| crystal | case | method | remark | D_0 [eV] |
|---|---|---|---|---|
| the gas-phase dissociation GeH(NH2)2 → GeH(NH2) + NH2 | - | CCSD(T)//ωB97X-D3(BJ) | not checked against measurements | 1.82 |
| the gas-phase dissociation Si(nPr)Cl2 → SiCl2 + nPr | - | CCSD(T)//ωB97X-D3(BJ) | not checked against measurements | 1.91 |
| the gas-phase dissociation MoOFCl → MoFCl + O | - | ωB97M-V//ωB97X-D3(BJ) | not checked against measurements | 6.59 |
| gas-phase dissociation ZnEtI → ZnEt + I | - | r2SCAN-D4//ωB97X-D3(BJ) | not checked against measurements | 3.41 |
| gas-phase GeFCl2 fragmenting into GeFCl and atomic chlorine | - | B2GP-PLYP-D3(BJ)//ωB97X-D3(BJ) | not checked against measurements | 1.77 |
| gas-phase dissociation CoCl2(tmeda) → CoCl(tmeda) + Cl | tmeda: tetramethylethylenediamine | r2SCAN-D4//ωB97X-D3(BJ) | not checked against measurements | 4.23 |
| the gas-phase dissociation TaF4(NHMe) → TaF4 + NHMe | - | PBE0-D3(BJ)//ωB97X-D3(BJ) | not checked against measurements | 3.91 |
| gas-phase GeH3(SH) fragmenting into GeH2(SH) and atomic hydrogen | - | r2SCAN-D4//ωB97X-D3(BJ) | not checked against measurements | 3.29 |